Calculated properties

## wurtzite Al0.67Sc0.33N containing 8.33 at.% gadolinium relative to total cations, fully relaxed, single Al28Sc16Gd4N48 SQS
r²SCAN+rVV10 results
effective coordination number of N: 3.7
mean bond length of N: 1.971 Å

## CHCHCHC adsorbed on the Rh (111) facet
RPBE//rev-vdW-DF2 results
remark: the same calculation in rev-vdW-DF2 missed its lab check
formation energy (against CH4(g) and H2(g)): 5.26 eV

## amorphous oxide with a metal composition of In:Ga:Zn = 3:2:1, In atom (neighbours O at 2.07, 2.09, 2.14, 2.14 and 2.23 Å; nearest metal Ga at 3.11 Å; 4.77 Å from the defect) at an O vacancy (charge +1; the missing O was bonded to 1 In, 1 Ga and 2 Zn; nearest metals Ga at 1.9 Å, Zn at 2.2 Å, Zn at 2.2 Å, In at 2.4 Å and In at 3.5 Å)
HSE06 on r²SCAN geometries results
remark: a learned potential made the glass; it may ionize in a larger cell; this form is never the stable one in HSE06
net s spin on the atom (in its PAW sphere): 0.003 electrons
net p spin on the atom (in its PAW sphere): 0.003 electrons
net d spin on the atom (in its PAW sphere): 0.002 electrons

## gaseous WO2(OMe), name: methoxodioxotungsten
B2GP-PLYP-D3(BJ)//ωB97X-D3(BJ) results
remark: not checked against measurements
vertical ionization energy: 9.10 eV
adiabatic ionization energy: 8.50 eV
vertical electron affinity: 1.77 eV
adiabatic electron affinity: 1.98 eV
anion vertical detachment energy: 2.12 eV

## reaction RuO(PhEt)* → RuO* + PhEt* on Ru(10-15), PhEt: ethylbenzene
optB88-vdW//rev-vdW-DF2 results
remark: the same calculation in rev-vdW-DF2 missed its lab check; the barrier may be too low, as DFT didn't follow the whole path
activation barrier from the adsorbed reactant: 0.28 eV

## atomic H adsorbed on Mo(110) precovered with 2.3 PhEt per nm², 1.75 nm² cell, PhEt: ethylbenzene
rev-vdW-DF2 results
shortest bond from adsorbate H to surface Mo: 1.92 Å

## bixbyite In2O3 (Ia-3), interstitial O, charge 0, C1 symmetry, local vibrational mode: the only one, mainly a stretch of O-O
r2SCAN meta-GGA results
share of the mode's kinetic energy (on an O 1.49 Å from the defect's O): 0.51
share of the mode's kinetic energy (on the defect's O): 0.48
angle of the motion from a ⟨110⟩ direction (for the defect's O): 18 degrees

## gaseous SiMe3(OH)⁺, doublet, cation of: hydroxytrimethylsilane
ωB97X-D3(BJ) results
highest Hirshfeld spin population on one methyl ligand: 0.67
Hirshfeld spin population on the hydroxo ligand: 0.07

## a Wulff-shaped particle of tetragonal (P42/nmc) Hf0.5Zr0.5O2, with water at a chemical potential of -1.5 eV from a free molecule's energy at 0 K, from bulk and surface energies alone
PBEsol on r²SCAN+rVV10 geometries results
remark: the same calculation in r2SCAN+rVV10 missed its lab check; rough under about 2 nm
equivalent sphere diameter below which it is more stable than the monoclinic (P21/c) phase (at that phase's density): 0.72 nm

## the gas-phase reaction MoCp2 + Si(NH2)4 → MoH(NHSi(NH2)3)Cp2, second reactant: a molecular model of an amino group; surface modeled: silicon nitride
ωB97M-V//ωB97X-D3(BJ) results
remark: not checked against measurements
activation enthalpy at 298 K (from separated reactants, triplet path): 153.2 kJ/mol

## water attack on Si(OH)F2-H with Si–H bond rupture in aqueous media, extra explicit H2O: 3, medium: pure water, path: associative, not the lowest found
DLPNO-CCSD(T)/CBS//B3LYP-D4 plus ωB97M-V/SMD solvation results
remark: this method missed its lab check
Gibbs energy barrier at 25 °C (largest rise from the reactants or any minimum reached first): 87.4 kJ/mol

## the gas-phase dissociative ionization e⁻ + HfCl(NH2) → HfCl⁺ + NH2 + 2 e⁻
PBE0-D3(BJ)//ωB97X-D3(BJ) results
remark: not checked against measurements; the spin-orbit correction may lower a closed shell slightly too much
thermochemical threshold energy at 0 K: 11.44 eV

## amorphous InGaZnO4 of low density (5.53 g/cm³), O atom (bonded to 2 In and 1 Zn; 2.88 Å from the defect) at interstitial H (charge +1; as a hydroxyl; nearest metals Zn at 2.5 Å, Zn at 2.5 Å, In at 2.8 Å, Zn at 3.4 Å and In at 3.5 Å)
r2SCAN meta-GGA results
remark: not checked against measurements; a learned potential made the glass; without the cell's charged background, about 0.2 eV higher per unit of positive charge; with the core hole its sign may differ
initial-state O 1s binding-energy shift (relative to its element's mean in the defect-free film): 0.01 eV
initial-state O 1s binding-energy shift (relative to the same atom without the defect): 0.13 eV

## HfF2Cl2⁻(g) → HfFCl2⁻(g) + F(g)
ωB97M-V//ωB97X-D3(BJ) results
remark: not checked against measurements
dissociation energy at 0 K: 6.37 eV

## gas-phase dissociative electron attachment e⁻ + BH(OMe)2 → B(OMe)2 + H⁻
ωB97M-V//ωB97X-D3(BJ) results
remark: not checked against measurements
thermochemical threshold energy at 0 K: 3.85 eV

## N2H4(ad) → 2 NH2(ad) on Ir(111) (NH precoverage: 7.8 nm⁻²), 1.03 nm² surface supercell
harmonic transition-state theory on RPBE//rev-vdW-DF2 results
remark: the layer rearranges into a higher form than its reference, and a lower one may exist; the barrier may be too high, as the path starts above the reactants' lowest state; the reactant is unbound in this method, so this means little
log10 of the forward rate constant in s⁻¹ (200 °C): 4.7
log10 of the forward rate constant in s⁻¹ (300 °C): 6.0
log10 of the forward rate constant in s⁻¹ (400 °C): 6.9

## the gas-phase reaction CoCp2 + SiH(NH2)3 → CoHCp + Si(NH2)3(cyclo[CHCHCHCHCH]), second reactant: a molecular model of a hydride on nitride; surface modeled: silicon nitride
ωB97X-D3(BJ) results
remark: another of the model's groups binds in the highest saddle, which may lie too low
activation entropy at 298 K and 1 bar (from separated reactants, doublet path): -186.9 J/(mol K)
zero-point contribution to the activation enthalpy (from separated reactants, doublet path): 9.5 kJ/mol

## polar orthorhombic (Pca21) ZrO2 with Ga on 6.25% of the cation sites and compensating vacancies on 1.56% of the O sites, stress-free, one quasi-random Zr30Ga2O63 cell
r2SCAN meta-GGA results
remark: not checked against measurements
Hill bulk modulus: 191 GPa
Hill shear modulus: 86 GPa

## (-1 1 11)/(-7 7 5) asymmetric [110] tilt boundary with a misorientation of 55.9° in CsCl-structured RuAl
r2SCAN meta-GGA results
remark: not checked against measurements
grain boundary energy: 1.7 J/m²

## gas-phase dissociation SiCl(OMe)3 → SiCl(OMe)2 + OCH3
ωB97M-V//ωB97X-D3(BJ) results
remark: not checked against measurements
bond dissociation energy at 0 K: 5.26 eV

## c-Si, Ar_i center, neutral charge state, defect density 1×10²⁰ cm⁻³
r²SCAN + T-matrix and Boltzmann transport results
remark: this method missed its lab check
lattice thermal conductivity at 300 K (with only the defect's force-constant change, as if it had no mass): 107 W/(m K)

## bare TiN(100), Si atom (bonded to O and 3 C) of intact adsorbed SiMe3(OEt), coverage 0.86 per nm²
r²SCAN on r²SCAN+rVV10 geometries results
remark: the hole is probably overscreened in this small cell
Bader charge of Si (with the core hole, counting its charge): 2.15 e
adsorbate's gain of Bader electrons with the core hole (which overstates the charge transfer): 0.55

## surface-bound SiF3N(CH3)2 on silicon-terminated tetragonal WSi2(112)
RPBE//rev-vdW-DF2 results
remark: the same calculation in rev-vdW-DF2 missed its lab check
adsorption energy (negative if bound): 0.21 eV
formation energy (against CH4(g), NH3(g), SiH4(g), HF(g) and H2(g)): -1.44 eV

## pristine Al-terminated (001) surface of I4/mmm Al4Ca, cut with its top layer 1.53 Å above the next (Al) layer, termination variant 1, primitive surface cell
PBEsol + Boltzmann transport results
remark: the same calculation in r2SCAN missed its lab check on pure metals
diffuseness 1 - p of electron scattering (share of drift momentum lost, 0 if specular): 0.186
added resistivity times thickness per surface of a thick film: 3.49 μΩ cm nm
diffuseness 1 - p of electron scattering (share of drift momentum lost, 0 if specular) (before relaxation): 0.183
added resistivity times thickness per surface of a thick film (if it were fully diffuse): 18.78 μΩ cm nm